formula; symmetry; system; method; remark; result; lab value
tetragonal LaCuGeN; No. 129; -; DFT-r2SCAN; -; net magnetization 0.00 Bohr magnetons per atom; -
trigonal Nb2CBi2; No. 164; -; DFT-r2SCAN; with spin-orbit coupling; energy above the lowest-energy combination of other phases 54 meV per atom; -
HfNiB2; Cmcm; (151) surface, no spin; DFT-r2SCAN; -; surface energy σ 2.85 J m-2; -
orthorhombic Ba4Lu6O13; No. 45; -; DFT-HSE06; -; calculated Eg 3.79 eV; -
KLa(O2)2; C2/m; -; DFT-HSE06; -; calculated smallest direct band-gap energy Eg,dir 4.87 eV; -
orthorhombic PtSi(210) slab; No. 62; -; DFT-r2SCAN; -; surface energy σ 1.32 J m-2; -
Li2CuPO4; Pmn21; -; DFT-HSE06; -; net magnetization 0.00 Bohr magnetons per atom; -
HgSnF6; R-3; start: HSE06; G0W0 from HSE06; -; "lowest direct QP gap from one-shot GW starting from HSE06 6.85 eV; minimum direct gap minus fundamental gap (G0W0 on HSE06) 0.00 eV"; -
RhAuSn3; R3m; -; DFT-r2SCAN; -; "ρ 9.62 g/cm3; E_coh per atom 3.94 eV per atom; density of states at the Fermi level 0.377 per eV per atom"; -
triclinic C4H4I2; No. 2; -; r²SCAN+rVV10; -; "ρ 3.13 g/cm3; energy above the lowest-energy combination of other phases 298 meV per atom; E_coh per atom 4.14 eV per atom"; -
orthorhombic Nb2VS4; No. 58; -; DFT-r2SCAN; -; "G-modulus 77 GPa; elastic modulus (E) 184 GPa"; -
tetragonal GaAsO4; No. 113; -; DFT-r2SCAN; -; ΔEf -1.61 eV per atom; GaAsO4 (P3121): formation enthalpy -240.6 kcal/mol (298 K)